Simulation summary

Formula	Symmetry	Case	Theory	Remark	Result
Heusler Co$_2$SnTi	-	at a pressure of 1.5 GPa	DFT-PBEsol	doubtful	density of states within about 0.2 eV of the Fermi level 0.361 states/eV per atom
tetragonal Al$_2$Au	I4/mcm, No. 140	biaxially strained by +2.25% in the (110) plane, cell otherwise fixed	DFT-PBE	-	density of states within about 0.2 eV of the Fermi level 0.367 states/eV per atom
cubic AuIn$_3$	Fm$\bar{3}$m, No. 225	-	DFT-PBE	-	density of states within about 0.2 eV of the Fermi level 0.398 states/eV per atom
tetragonal ordered Sr$_{0.5}$Ca$_{0.5}$RuO$_3$	P4/mmm, No. 123	-	DFT-PBE	doubtful	density of states within about 0.2 eV of the Fermi level 0.463 states/eV per atom; largest spin moment on one atom 1.202 μB